Simulation summary

tetragonal WIr2Co [P4/mmm, no. 123] by r²SCAN -> density 19.11 g/cm^3, mean distance to the closest neighbouring atom 2.672 Å, lattice parameter along the a axis 3.818 Å, lattice constant c 3.738 Å, min. NN distance for W 2.672 Å